- Cu2SnBr6 (R-3), sheet, 3 layers: HISS conduction band minimum below the vacuum level 5.09 eV
- Ag2HgGeSe2Te2 (110) (#42), 6.1 Å slab: DFT (PBEsol) (remark: doubtful: the cells may differ in a second way, such as a distortion that only some of them made, so their differences needn't come from the stated change) conduction band minimum below the vacuum level 4.39 eV
- Ga3PAs2 (100) (#5), 17.8 Å slab: DFT (r2SCAN) conduction band minimum below the vacuum level 4.06 eV
- Ca3W2N6, (101)-oriented slab, about 8 Å thick, orientation given in the ordered crystal's axes, with phosphorus in place of the outermost nitrogen: HISS conduction band minimum below the vacuum level 4.18 eV
- Cs2VF4 (100) (#139), 6.3 Å slab: r2SCAN+D3(BJ)-ATM (remark: not the ground state) conduction band minimum below the vacuum level 0.70 eV
- InGa2Sb3 (Cmc21), (110) surface, 8.6 Å film: TASK conduction band minimum below the vacuum level 3.27 eV
- uranium trioxide (UO3) (#19), (100) slab, 10.4 Å slab: hybrid DFT (HSE06) conduction band minimum below the vacuum level 4.26 eV
- Ga2SSeTe (Cm), (010) surface, 3.9 Å film: HISS conduction band minimum below the vacuum level 3.18 eV